Calculated properties

formula & symmetry & system & theory & remark & result \\
\hline
ordered GeSe0.25S0.75 & P-1, no. 2 & Cr atom occupying a Ge lattice site, ordered alloy, 2i site coordinated by 2 S and 1 Se, mean distance 2.48 Å & r2SCAN+rVV10 with HSE06 band edges & such peaks were too low in GaN; this method missed its lab check on levels & emission maximum assuming radiative hole capture by a center of charge -1 0.97 eV \\
Cl at the coincidence interface of Mo(110) with two sheets of graphene & - & substituting on the most compressed Mo site, one solute atom per 1.12 nm², matched at 16:22 surface cells, rotated by 6.2°, graphene strained by -0.1% and -2.6% & r2SCAN+rVV10 & not checked against measurements; an idealized interface, with no sites tried inside the graphene; a lower, rearranged form isn't counted & energy of the segregated solute minus that of the solute on a substitutional site in bulk Mo -2.20 eV \\
θ-Al2O3 & C2/m & F on O's site next to Ga on Al's site, charge 0, spin 1/2, on the Al site with 4 O at a mean 1.77 Å and the O site with 3 Al at a mean 1.83 Å, about Cs symmetry, nucleus: O with 3 Al at 1.73 to 1.88 Å, 4.11 Å from the atom with the most spin & PBEsol on HSE06 geometries & this charge is never the stable one & ¹⁷O isotropic hyperfine coupling constant -13.9 MHz; electron–nuclear dipolar coupling constant T for ¹⁷O (A∥ = A_iso + 2T) -0.70 MHz; nuclear quadrupole coupling constant of ¹⁷O 2.48 MHz; local spin population from Voronoi analysis 0.006 electrons \\
homogeneous gas reaction in which Pt(CH3)2(CO)2 oxidatively adds SiH2Cl2 to afford PtH(SiHCl2)(CH3)2(CO)2 & - & - & ωB97X-D3(BJ) & - & charge on the platinum centre in the product by Hirshfeld partitioning 0.32 e \\
fluorine-terminated (101) surface of α-cristobalite SiO2 with 4.9 F atoms/nm² & - & C atom (in C2H6N; bonded to 3 H and N; one of 2 alike) of reacted ZrCp(NMe2)3 (split into C9H17FN2Zr (with F from the slab, with no bond to the surface) and C2H6N (on Si)), coverage 0.61 × 10¹⁴ cm⁻² & PBEsol ΔSCF on r2SCAN+rVV10 geometries & its lab check passed, but had no case like this; other products may be lower & C 1s BE (vs. E_vac of the adsorbate-free surface, one-point calibration to experiment) 291.16 eV \\
fluorinated bixbyite In2O3(111), with 10.1 F per nm² & - & recoil ejection of O from the surface, PKA: O with 3 O–In bonds to the surface, depth from topmost atom: 1.27 Å, direction: outward normal, cell: 1.78 nm², temperature: 0 K & r²SCAN & on a coarse k-mesh that may miss the band edges & computed Eg (slab, before recoil) 1.49 eV \\
Si2Zr & Cmcm, no. 63 & P at a vacancy trap on the Si sublattice, lowest in energy of the symmetry-distinct Si sites, P coordination: 2 Si + 6 Zr, incl. vacancy formation relative to elemental Si, PH3 reacting to give trapped P and free H2 & PBEsol on rescaled r2SCAN geometries & not checked against measurements & heat of solution without zero-point correction -0.09 eV; heat of solution with the ZPE correction calculated in r2SCAN -0.27 eV \\
fluorite CaF2 & - & La atom occupying a Ca lattice site, overall spin moment 1 μB when the defect charge is 0, 0 μB when it is -1, metastable arrangement when it is -1 & HSE & - & (-/0) defect level above the top of the valence band 9.43 eV; (-/0) defect level below the bottom of the conduction band 0.02 eV \\
HfO2, tetragonal, S.G. P42/nmc, cation sites 6.25% La and 6.25% P & - & σ = 0, single SQS configuration, Hf28La2P2O64 & r2SCAN+rVV10 & the tetragonal cell is distorted, and is tetragonal only on average & effective CN of La 7.7; average bond length of La 2.423 angstrom; effective CN of Hf 6.3; average bond length of Hf 2.123 angstrom; effective CN of P 4.0; average bond length of P 1.559 angstrom \\
non-crystalline Ga-Zn oxide of metal composition Ga:Zn = 2:1 & - & Ga atom (neighbours O at 1.82, 1.83, 1.84 and 2.05 Å; nearest metal Ga at 3.01 Å; 2.62 Å from the defect) at an O vacancy (charge +2; the missing O was bonded to 2 Ga and 1 Zn; nearest metals Zn at 1.8 Å, Ga at 2.1 Å, Ga at 2.6 Å, Zn at 3.0 Å and Ga at 3.3 Å) & LAK on r2SCAN geometries & such values missed their lab check; a learned potential made the glass & ⁷¹Ga NMR quadrupolar coupling parameter C_Q 27.2 MHz; quadrupole asymmetry parameter η 0.24 \\
hexagonal La2O3 & P-3m1, no. 164 & complex formed by an O monovacancy and an Al atom occupying a La lattice site, charge -1, at a 4-fold site of O, C1 but nearly Cs symmetry, local vibrational mode: the 2nd highest of 2, mainly a stretch of O-Al & r²SCAN & may lie within the host's longitudinal optical band & proportion of the vibrational mode's kinetic energy carried by an O neighbour 1.85 Å away from the Al of the defect (greater share of 2 such neighbours) 0.40; KE(O)/KE(mode) for O at 1.85 Å from defect Al (lower ratio of 2 such atoms) 0.19; normalized kinetic energy distribution (KED) weight in the mode for a neighboring O atom 1.84 Å away from the defect's Al 0.18; proportion of the vibrational mode's kinetic energy localised on the aluminum of the defect 0.10 \\
(2×2) phase of fcc-site O on Ir(111) at 1/4 ML coverage & - & Br atom (in Br3Ti; bonded to Ti, and to Ir of the surface; one of 2 alike) of reacted TiBr4 (split into Br3Ti (on Ir and O) and Br (on Ir)), coverage 0.98 × 10¹⁴ cm⁻² & r2SCAN+rVV10 & other products may be lower & bonded Br–Ti distance 2.77 angstrom; Br–Ir(surf) bond length 2.51 angstrom; height relative to the topmost heavy atom of the surface before adsorption 1.3 angstrom \\
gas-phase reaction MoO2Br2 + Si(NH2)(OSiH3)3 → MoO(OSi(OSiH3)3)(NH2)Br2 & - & second reactant: a molecular model of an amino group on oxide; surface modeled: silicon oxynitride & ωB97M-V//ωB97X-D3(BJ) & not checked against measurements; the new group bends back onto the metal, which a surface may not allow & ΔH_rxn at 298 K -50.8 kJ/mol; reaction Gibbs energy ΔrG at 100 °C and 1 bar 32.4 kJ/mol; reaction Gibbs energy ΔrG at 200 °C and 1 bar 54.5 kJ/mol; reaction Gibbs energy ΔrG at 300 °C and 1 bar 76.3 kJ/mol; reaction Gibbs energy ΔrG at 400 °C and 1 bar 97.8 kJ/mol \\
clean Ru(0001) & - & band of the umbrella of CH3 bonded to O (one mode per cell) at the reacting site before the step OMe* → H2C=O* + H* (earlier: OMe is adsorbed alone), supercell cross-section 1.0 nm² & GGA-PBEsol & not checked against measurements & IR intensity per cell with the field normal to the surface 1.8 km/mol \\
transition state for the gas-phase protolysis reaction SnCl2I2 + HI → SnClI3 + HCl & - & along the singlet reaction coordinate & ωB97X-D3(BJ) & - & r_H–Cl (forming bond) 1.54 angstrom; MBO of the forming H–Cl bond 0.47 \\
surface-fluorinated monoclinic HfO2(001) bearing 7.6 bridging fluorine atoms per square nanometer & - & F atom (bonded to C; F-C 1.31 Å; one of 2 alike) of intact adsorbed hexafluoroacetylacetone (enol), coverage 0.95 × 10¹⁴ cm⁻² & PBEsol ΔSCF on r2SCAN+rVV10 geometries & not checked against measurements; one of several forms of this termination; the surface is metastable, as it has a lower form; at best metastable, as a reacted form is lower & core-level F 1s binding-energy shift relative to F bonded to C in gaseous Hhfac, a mean over 3 such atoms -0.30 eV \\